First-principles data

Crystal	Space group	Theory	Volume [Å³ per atom]
KCoFe(PO4)2	#14	r²SCAN+U	13
Sr3Au2Ga3	Cmcm	r2SCAN	27